Calculated properties

At the HSE06 level, a nitrogen dopant on an oxygen site (NO) (2-fold site) in Rb3NaRu2O8 in P-3m1, trigonal (1 of 24 replaced) shows a computed gap between filled and empty levels of 1.626 eV, a net spin moment of the cell of 11 μB and a largest spin moment on one atom of 1.135 μB.

According to sX-LDA, neutral antisite silicon on the chromium sublattice (SiCr) in chromium disilicide in Fddd, orthorhombic (supercell of 36 atoms) has a computed gap between filled and empty levels of 0.000 eV.

According to HSE12, Hg substituting for Li in Li2CrO2F in P-3m1 (1 in 8) (remark: not the ground state) has a computed gap between filled and empty levels of 1.515 eV, a net spin moment of the cell of 13 μB and a largest spin moment on one atom of 2.644 μB.

According to HSE06+D3(BJ), an antimony dopant on a bismuth site (SbBi) (next to 6 Te) in Bi3Te2S in P-3m1, trigonal (1 of 18 replaced) has a computed gap between filled and empty levels of 0.080 eV.